Simulation summary

formula	symmetry	system	method	remark	result	experimental value
TiMo3Se2Te6	P3m1, no. 156	-1% equibiaxial strain in (0001)	rev-vdW-DF2	-	DOS near E_F (about ±0.4 eV) 0.367 states/eV per atom; E_strained − E_unstrained 2.343 meV atom⁻¹; direction-averaged in-plane stress σ_ip (positive for tension) -1.448 GPa	-
RuPt4NiSi4	Amm2, no. 38	-	DFT (PBEsol)	-	lowest ω_opt(Γ) (< 0 if imaginary) 73.68 cm^-1	-
Sn5SSe3Te	I4mm	-2% uniaxial strain along [001]	HSE06 hybrid DFT	-	⟨ε_⊥⟩ 0.118 %	-
NbCo2Cu	I4/mmm, no. 139	-	MACE-MPA-0 (machine-learned potential)	-	lowest ω_opt(Γ) (< 0 if imaginary) 165.3 cm^-1	-
KPuCO5	P63/mmc, no. 194	-	MACE-MPA-0 (machine-learned potential)	-	lowest ω_opt(Γ) (< 0 if imaginary) 34.40 cm^-1	-
C14H14N4O4	P-1, no. 2	-1.5% equibiaxial strain in (001)	r2SCAN+D3(BJ)	-	a 4.566 Å; length of lattice vector b 8.466 Å; unit-cell parameter c 9.046 Å; ρ 1.540 g/cm^3; average nearest-neighbor distance ⟨d_NN⟩ 1.135 Å; min. N–1NN distance 1.254 Å	-
CoPtAg2Al4	P4mm, no. 99	-	r2SCAN meta-GGA	-	K_0 134 GPa	-
BaPb2Hf3O9	Cmmm, no. 65	-	DFT (PBEsol)	-	volume 14.1 Å^3/atom	-
ScV2B6	P63/mmc, no. 194	-	r2SCAN meta-GGA	-	ρ 4.651 g/cm^3; average nearest-neighbor distance ⟨d_NN⟩ 1.940 Å; a 5.232 Å; unit-cell parameter c 6.378 Å	-
TbMnSb2	P4/nmm	+2.4% biaxial strain in the (001) plane	PET-OMat-S (machine-learned potential)	-	E_strained − E_unstrained 9.985 meV atom⁻¹; direction-averaged in-plane stress σ_ip (positive for tension) 2.572 GPa	-
Rh4PtSi2	R-3m, no. 166	-	r2SCAN meta-GGA	-	DOS near E_F (about ±0.2 eV) 0.577 states/eV per atom; modulus of rigidity (Hill average) 44.96 GPa; E_VRH 125.9 GPa; C11 306.2 GPa; C12 249.7 GPa; C13 172.2 GPa	-
ordered Cd0.5Zn0.5Se0.75Te0.25	C2, no. 5	+1% biaxial strain in (001), no Poisson relaxation	mBEEF	-	electron band mass 0.11 m₀	-
Nb3Fe2Cu	P4/mmm, no. 123	at the lattice parameters of Hf3Fe2Cu	MS-PBEl	-	calculated energy band gap 0.00 eV	-
CsPbCoH6	Cm	-	DFT-LDA	-	calculated energy band gap 1.33 eV	-
B2AsSb	R3m, no. 160	-	DD-r2SCANH	-	calculated min. direct gap 1.798 eV	-
InAl2	P-3m1, no. 164	-3% equibiaxial strain in (0001)	DFT (PBEsol)	-	volume 18.9 Å^3/atom	-
Au2InBi	P4/mmm, no. 123	uniaxial [100] strain of -1.5%	HSE06 hybrid DFT	doubtful: the k-mesh, or the interpolation on it, may be too coarse	DOS near E_F (about ±0.2 eV) 0.431 states/eV per atom; mean magnitude of the group velocity on the Fermi surface 9.400 10⁵ m/s; E_strained − E_unstrained -1.310 meV atom⁻¹; uniaxial stress (+ tensile, − compressive) 0.890 GPa	-
Co2PdNi3	P2/m, no. 10	-	EAM (force field)	-	modulus of rigidity (Hill average) 61.81 GPa; E_VRH 165.2 GPa; Poisson's ratio (Voigt–Reuss–Hill average) 0.337; polycrystalline P-wave velocity 5.161 km/s; polycrystalline transverse sound velocity 2.561 km/s; Debye temperature from elastic constants 376.3 K	-
alpha-SnSe	Pnma	-	HSE06 hybrid DFT	-	calculated min. direct gap 1.412 eV; median optical transition energy E_med 3.449 eV	smallest direct gap = 1.2 eV (orthorhombic, 300 K)
In4SiS4	Cc, no. 9	uniaxial [010] strain of -2%	GW (G₀W₀@PBEsol)	-	calculated min. direct gap 0.913 eV	-
NiPtBi3	P21/m, no. 11	at a pressure of 2 GPa	r2SCAN+rVV10	-	DOS near E_F (about ±0.2 eV) 0.457 states/eV per atom	-
La4AsP2Se	P2/m	-	r2SCAN meta-GGA	-	a 7.470 Å; length of lattice vector b 4.315 Å; unit-cell parameter c 7.494 Å; ρ 5.622 g/cm^3; average nearest-neighbor distance ⟨d_NN⟩ 3.025 Å; β angle of the conventional unit cell 109.4 °	-
Hf2W2C3	C2/m, no. 12	-	MACE-MPA-0 (machine-learned potential)	-	K_0 224 GPa	-
Au3Mg	I4/mmm, no. 139	-	r2SCAN meta-GGA	-	DOS near E_F (about ±0.2 eV) 0.279 states/eV per atom; mean magnitude of the group velocity on the Fermi surface 12.33 10⁵ m/s	-
Mg2NiGaO6	R3, no. 146	+0.5% equibiaxial strain in (0001)	r2SCAN meta-GGA	-	net spin moment 0.10 Bohr magnetons per atom	-
MgCdZn2O4	I-42m	-	MACE-MPA-0 (machine-learned potential)	without LO-TO splitting	highest optical phonon frequency at Γ 499 cm^-1	-
BiAs2InSe2Te4	Pm	+3% biaxial strain in the (001) plane	rev-vdW-DF2	-	volume 29.6 Å^3/atom	-
laitakarite (Bi4Se3)	R-3m	+2% biaxial strain in the (10-10) plane, other dimensions held	rVV10	-	E_strained − E_unstrained 6.347 meV atom⁻¹; direction-averaged in-plane stress σ_ip (positive for tension) 1.520 GPa	-
V6N	P-31m, no. 162	-	SevenNet-l3i5 (machine-learned potential)	-	ΔH_f -0.38 eV atom⁻¹	-
Mg2TiSiN4	Pmc21, no. 26	-	TM	-	ΔE vs. Pmn21 order -14.68 meV atom⁻¹	-
MgCd2Sn2Se5	R3m, no. 160	R3m ordering, 30% unlike pairs	DFT (PBEsol)	-	DOS near E_F (about ±0.4 eV) 0.083 states/eV per atom; configurational energy relative to the ordered R3m structure containing 20% unlike pairs 0.436 meV atom⁻¹	-
potassium hexafluoroantimonate(V)	R-3, no. 148	-	DFT (PBEsol)	doubtful; without LO-TO splitting	highest optical phonon frequency at Γ 615 cm^-1	-